At the r²SCAN molecular dynamics level, the recoil ejection of RuCl from the surface of pristine Ru(0001) after an uptake of 7.9 Cl atoms nm⁻² (kick along the outward normal to the group fragment of 1 Ru and 1 Cl as a whole with ligands that it shared with its neighbours, which has 9 Ru-Ru, 2 Ru-Cl and 2 Cl-Ru bonds to the surface and whose Ru lies 2.09 Å below the highest atom, 0.76 nm² cell at 0 K, one trajectory after a recoil of 10.08 eV) shows a force pulling the fragment of 1 Ru and 1 Cl back (at 14.89 fs) of 2.42 eV/Å, a force pulling the fragment of 1 Ru and 1 Cl back (at 29.95 fs) of 3.66 eV/Å, a force pulling the fragment of 1 Ru and 1 Cl back (at 46.34 fs) of 2.61 eV/Å, a force pulling the fragment of 1 Ru and 1 Cl back (at 64.26 fs) of 1.47 eV/Å, a force pulling the fragment of 1 Ru and 1 Cl back (at 82.29 fs) of 1.38 eV/Å and a force pulling the fragment of 1 Ru and 1 Cl back (at 105.19 fs) of 1.34 eV/Å.

At the r²SCAN+rVV10//rev-vdW-DF2 level, the reaction Rh(EtCp)(chd)* + O* → Rh(cyclo[CH2CHCHCHCHCH])(EtCp)* + OH* on Rh(211) precovered with 7.9 O per nm² (1.78 nm² cell, chd: 1,3-cyclohexadiene) (remark: the same calculation in rev-vdW-DF2 missed its lab check on clean surfaces' barriers; the surface itself rearranges; the layer rearranges into a higher form than its reference, and a lower one may exist; the barrier may be too low, as DFT didn't follow the whole path; the slab's lower magnetic state isn't used; the clean surface's cell may differ in width) shows an energy of the transition state less that on the clean surface, both relative to the gas of 1.80 eV.

At the HSE06 level, interstitial H near the SiO2/Si0.75Ge0.25(001) interface, with the Si0.75Ge0.25 strained to Si (0.9 Å from interface 2 in a-SiO2, bonded to 1 O for q = +1 and to 1 Si for q = -1) (remark: one site in one model; its rebonding leaves an atom further out short of a bond; this method missed its lab check) shows an isotropic Si-29 hyperfine coupling of the atom with the most spin (charge state 0) of -225.2 MHz.

According to LAK ΔSCF on r²SCAN geometries, a Ga atom (with a share of the trapped electrons; neighbours O at 1.88, 1.88 and 1.95 Å; nearest metal Ga at 2.50 Å; 1.79 Å from the defect) at an O vacancy with one H 2.3 Å away (charge -1; as H on metal; the missing O was bonded to 2 Ga and 1 Zn; the metals nearest to the vacant site are Ga at 1.6 Å, Ga at 1.8 Å, Zn at 2.5 Å, Zn at 2.9 Å and Zn at 3.3 Å) in amorphous Ga-Zn mixed oxide with a molar Ga-to-Zn ratio of 1:5 (remark: not checked against measurements; a learned potential made the glass; metals trap two of the electrons, and in HSE06 such forms are almost never as stable as charge +1; without the cell's charged background, about 0.2 eV higher per unit of positive charge) has a core-level Ga 2p binding-energy shift (relative to its element's mean in the defect-free film) of -0.38 eV.

At the r2SCAN level, an In atom (neighbours O at 2.00, 2.08, 2.09, 2.15 and 2.59 Å; nearest metal Zn at 3.06 Å; 3.72 Å from the defect) at an O vacancy (charge +1; the missing O was bonded to 3 In; nearest metals In at 2.2 Å, In at 2.3 Å, In at 2.8 Å, Zn at 3.6 Å and In at 3.7 Å) in amorphous multicomponent oxide with In, Ga and Zn cations in a mole ratio of 10:1:1 (remark: a learned potential made the glass; it may ionize in a larger cell; this form is never the stable one in HSE06) shows a net s spin on the atom (in its PAW sphere) of 0.003 electrons, a net p spin on the atom (in its PAW sphere) of -0.001 electrons and a net d spin on the atom (in its PAW sphere) of 0.000 electrons.

At the r2SCAN level, (001) cleavage through a layer of interstitial H in MoSi2 (#139) (C11b structure, 2.44 H per nm² or 1 per 4 primitive cells of the plane, charge-neutral cell, cleaved between atomic planes 1.33 Å apart, Si-terminated on both sides) shows a rigid separation energy (at a rigid opening of 0.25 Å) of 0.397 J/m², a rigid separation energy (at a rigid opening of 0.45 Å) of 1.027 J/m², a rigid separation energy (at a rigid opening of 0.57 Å) of 1.447 J/m², a rigid separation energy (at a rigid opening of 0.65 Å) of 1.728 J/m², a rigid separation energy (at a rigid opening of 0.9 Å) of 2.565 J/m² and a rigid separation energy (at a rigid opening of 1.4 Å) of 3.775 J/m².

According to HSE06, a Bi-for-Cd substitution (Bi_{Cd}) in wurtzite CdSe (remark: a further charge may be stable) has a highest stable charge of 1 e and a lowest stable charge of 0.00 e.

According to r²SCAN+rVV10, Ca-for-W substitution in a freestanding 2H-phase WS2 monolayer (remark: such values missed their lab check) has a transition level above valence band (0/-1) of 0.93 eV, a transition level below conduction band (0/-1) of 1.04 eV, a transition level relative to the vacuum level (0/-1) of -5.02 eV, a transition level above valence band (-1/-2) of 1.89 eV, a transition level below conduction band (-1/-2) of 0.08 eV and a transition level relative to the vacuum level (-1/-2) of -4.06 eV.

According to r2SCAN, Sb in the Σ5 (001) twist grain boundary of BCC Mo (area per solute atom of 0.99 nm²) (remark: this method missed its lab check) has a segregation energy from a substitutional site in bulk Mo (negative if bound) (most stable site) of -0.82 eV.

According to PBE0-D3(BJ) on r²SCAN+rVV10 geometries, the reaction W-O + H2O → W-OH + H-O of one molecule with one W-O bond in a-WO3 (typical site: r(W–O) = 1.69 Å, attacked W bonded to 5 O, leaving O bonded to 1 W) (remark: barely checked against measurements; a learned potential made the glass; its cells are open ones, with large voids; probably about 0.2 eV too low, to judge by coupled cluster on molecules; the search is unsure in glasses with a metal; the attacked bond doesn't fully break) has a transition-state energy (relative to the free gas and the empty glass) of 0.62 eV and an activation barrier (from the molecule's lowest state beside the bond) of 1.17 eV.

According to HISS, interstitial hydrogen near the Si2N2O/Si(001) heterointerface (depth 8.4 Å in Si (interface 1), bonded to 2 Si in charge state +1 and to 1 Si in charge state -1) (remark: one site in one model; the same calculation in HSE06 missed its lab check) has an effective correlation energy U (charge 0) of -0.24 eV.

According to r2SCAN, a Ga atom (bonded to 4 O; 3.66 Å from the defect) at interstitial H (charge -1; as a hydroxyl; nearest metals Zn at 2.2 Å, Ga at 2.5 Å, Zn at 2.5 Å, Zn at 2.7 Å and Ga at 3.0 Å) in amorphous Ga-Zn mixed oxide with a molar Ga-to-Zn ratio of 1:1 (remark: such values missed their lab check; a learned potential made the glass; metals trap two of the electrons) has a quadrupole coupling C_Q of ⁷¹Ga of 17.2 MHz and a field-gradient asymmetry η of 0.51.

According to LAK on r²SCAN geometries, a Zn atom (bonded to 4 O; 3.73 Å from the defect) at an O vacancy (charge +2; the missing O was bonded to 4 Zn; nearest metals Zn at 1.9 Å, Zn at 2.2 Å, Zn at 2.5 Å, Zn at 2.5 Å and Zn at 3.3 Å) in amorphous In-Zn oxide (In:Zn = 1:5) (remark: such values missed their lab check; a learned potential made the glass) has a quadrupole coupling C_Q of ⁶⁷Zn of 22.9 MHz.

At the PBEsol level, the band of the bend of OH bonded to two Hf (the 4th highest in wavenumber of 4 such; one mode per cell) at the reacting site after the step O-H* + RuCp2 → O-Ru(C5H5)* + CpH on hydroxylated m-HfO2(-111) with 2.3 terminal and 2.3 bridging OH groups per nm² (cell covering 1.3 square nanometres) (remark: not checked against measurements; the product may have lower forms) shows an infrared intensity (per cell, field normal to the surface) of 20 km/mol.

According to r²SCAN on r²SCAN+rVV10 geometries, a substrate-free Hf0.5Zr0.5O2 film with a thickness of 6 cation layers, cut parallel to the (010) plane of the polar Pca21 crystal (polar axis c, Hf and Zr in alternate planes, 2×1 cell, bare, doped with 2 Gd for Hf and 1 O vacancy per 53 Å² cell, dopants in the outermost cation layer) (remark: the same calculation in r2SCAN+rVV10 missed its lab check; the doped film is only metastable with the dopants in the middle; includes a rearrangement of a face with the dopants in the middle) has a segregation energy from the film's middle (negative if favorable) of 0.066 eV per Gd.

At the HSE06 level, F on O's site next to Li on Be's site in wurtzite BeO (P63mc) (in its lowest form at each charge) (remark: not checked against measurements) shows a relaxation volume (charge +1, Fermi level at the valence band top) of 6.6 Å³, a relaxation volume (charge +1, Fermi level at the conduction band bottom) of 14.6 Å³, a slope of the formation energy with tensile biaxial strain in the (001) plane (charge +1, Fermi level at the valence band top) of -146 meV/%, a slope of the formation energy with tensile strain under uniaxial stress along [100] (charge +1, Fermi level at the valence band top, minimum over orientations) of -61 meV/% and a slope of the formation energy with tensile strain under uniaxial stress along [100] (charge +1, Fermi level at the valence band top, maximum over orientations) of -52 meV/%.

According to optB88-vdW//rev-vdW-DF2, AlH(CH3)2 adsorbed on the Al/Cu-terminated (001) surface of η2-CuAl, indexed with b < c < a (remark: the same calculation in rev-vdW-DF2 missed its lab check) has an adsorption energy (negative if bound) of -1.75 eV and a formation energy (against Al(s), CH4(g) and H2(g)) of -0.14 eV.

According to HSE06, O-deficient site (V_O) with 2 F added, close to the a-La2O3/a-SiO2 interface (0.5 Å deep in a-La2O3, measured from interface 1) (remark: one site in one model; a nearby site is lower; a lower state of another sort isn't counted; a lower structure may be missing; not checked against measurements) has a binding energy (positive if bound) relative to 2 separate atoms of interstitial F 4.8 Å into the amorphous SiO2 (Fermi level at the VBM of amorphous La2O3) of 6.62 eV.

According to r2SCAN, vacancy-assisted Nb migration in TiSi (#62) (replacing titanium, paired with a titanium vacancy, with b < c < a) has a Bader charge of Nb (in the lowest state) of 0.86 e, a magnetic moment of Nb (in the lowest state) of 0 μB, a relaxation volume (in the lowest state) of -1.2 Å³, a shortest Nb-Si distance (in the lowest state) of 2.58 Å and a shortest Nb-Ti distance (in the lowest state) of 3.21 Å.

According to r2SCAN, Mo hopping between interstitial positions in Nb4N3 (#139) has a Bader charge of Mo (at the transition state) of 0.33 e, a magnetic moment of Mo (at the transition state) of 0 μB, a relaxation volume (at the transition state) of 24.7 Å³, a shortest Mo-N distance (at the transition state) of 1.90 Å and a shortest Mo-Nb distance (at the transition state) of 2.23 Å.

At the r²SCAN+rVV10 level, a Hf atom (bonded to 3 N and 2 C, and to 2 O of the surface) of intact adsorbed HfCp(NMe2)3 on OH-terminated m-ZrO2(-111) (4.5 bridging OH nm⁻²) (θ = 0.75 nm⁻²) (remark: partly dissociated, with a bond stretched by over 18%; at best metastable, as a reacted form is lower; a bond of the surface opens) shows a height above the adsorbate-free surface's top heavy atom of 1.5 Å.

According to DD-PBE0 on HSE06 geometries, Pd on Al's site in alpha-Al2O3 (R-3c) (charge -2, spin 1/2, about C1 symmetry, nucleus: Pd with 6 O at 2.07 to 2.43 Å, part of the defect and with the most spin) (remark: transition-metal guests' couplings missed their lab check; the orbital term is left out, and may be large) has an isotropic ¹⁰⁵Pd hyperfine coupling a of 117 MHz and an axial ¹⁰⁵Pd hyperfine coupling b (A∥ = a + 2b) of -44.9 MHz.

At the r2SCAN level, silicon-doped tetragonal-phase Hf0.75Zr0.25O2 (P42/nmc), doping level 3.12% of cation sites (zero stress, one Hf23Zr8SiO64 special quasirandom structure (SQS)) (remark: not checked against measurements; the tetragonal cell is distorted, and is tetragonal only on average) shows a shortest edge of the pseudocubic cell of 5.062 Å, a middle edge of the pseudocubic cell of 5.083 Å and a longest edge of the pseudocubic cell of 5.224 Å.

At the DD-r²SCAN level, Cu on Y's site in cubic Y2O3 (Ia-3) (on the Y site with 6 O neighbours at a mean 2.28 Å, net spin 2 μB at charge 0 and 1 μB at charge -1, in a metastable form at charge 0) (remark: the host also self-traps holes; such values missed their lab check) shows a vertical emission energy if radiative (hole capture at charge -1) of 0.73 eV and a vertical photoionization energy (hole release from charge 0) of 3.28 eV.

According to optB86b-vdW on r²SCAN geometries, a Nb-for-Al substitution (Nb_{Al}) in AlTi2N (#194) (remark: not checked against measurements) has a solution energy (against bulk Nb and bulk Al) of 1.28 eV.

According to r2SCAN, a Ga atom (bonded to 4 O; 3.33 Å from the defect) at an O vacancy (charge 0; the missing O was bonded to 3 Ga; nearest metals Ga at 1.4 Å, Ga at 1.7 Å, Ga at 2.0 Å, Ga at 3.3 Å and Ga at 3.7 Å) in amorphous multicomponent oxide with In, Ga and Zn cations in a mole ratio of 1:4:1 (remark: such values missed their lab check; a learned potential made the glass; includes a lasting rearrangement of the glass) has a quadrupole coupling C_Q of ⁷¹Ga of -16.9 MHz and a field-gradient asymmetry η of 0.37.

At the RPBE//rev-vdW-DF2 level, RhCl(CO) adsorbed on Si-terminated RhSi(011) (MnP type, axes b < a < c) carrying 3.8 preadsorbed Cl per nm² (1.58 nm² of surface per periodic cell) (remark: the same calculation in rev-vdW-DF2 missed its lab check on clean surfaces) shows a formation energy (against Rh(s), CH4(g), H2O(g), HCl(g) and H2(g)) of 1.15 eV.

According to r2SCAN, an N vacancy with added 2 F near the interface of Al2O3 on GaN(0001) (0.9 Å into the GaN from interface 2, the N face, (000-1), of GaN against Al2O3) (remark: one site in one model; a lower state of another sort isn't counted; includes a wider rearrangement of the stack; its depth differs with its charge; not checked against measurements) has a binding energy (positive if bound) relative to 2 separate atoms of interstitial F 5.1 Å into the GaN (Fermi level at the VBM of GaN) of 9.07 eV.

According to rev-vdW-DF2 on r²SCAN+rVV10 geometries, one N atom on a free-standing h-BN sheet one atomic layer thick with a hole made by removing one six-membered ring, its 6 edge atoms each bearing a single H (position: landing site) has a net spin moment of 1 μB.

At the RPBE on r²SCAN geometries level, substitutional K on the Ti site in amorphous Ti42C17N41 (avg. over sites) (remark: not checked against measurements; a learned potential made the glass; some hops differ from the host atom's; only 1 site gave a value; sites were chosen for an easy hop of the host's atom) shows a binding energy to a neighbouring Ti vacancy (positive if they attract) of 1.03 eV.

According to LAK on r²SCAN geometries, an O atom (bonded to 1 In and 3 Zn; 3.19 Å from the defect) at an O vacancy holding one H (charge -1; as H on metal; the missing O was bonded to 2 In and 2 Zn; nearest metals Zn at 1.9 Å, In at 2.1 Å, In at 2.3 Å, Zn at 2.7 Å and Zn at 3.2 Å) in amorphous In-Zn mixed oxide with a molar In-to-Zn ratio of 1:2 (remark: such values missed their lab check; a learned potential made the glass; it may ionize in a larger cell; metals trap two of the electrons, and in HSE06 such forms are almost never as stable as charge +1) has a quadrupole coupling C_Q of ¹⁷O of 1.81 MHz.

At the r²SCAN-D4/SMD//B3LYP-D4 level, the aqueous cleavage of the Si-O bond of Si(OSi(OH)3)(OH)2-OSi(OH)3 (a cluster model of SiO2) by water (helped by H3PO4) (3 further explicit waters, etchant at 1 mol/L, associative path) (remark: this method missed its lab check) shows a Gibbs energy barrier at 25 °C (largest rise from the reactants or any minimum reached first) of 67.8 kJ/mol and a log10 of the Eyring rate per bond in s⁻¹ (25 °C, 1 mol/L of etchant) of 0.9.